DFT results

NiClI [R3m], sheet, 1 layer | DFT-LDA | maximum site-projected spin moment 1.189 μB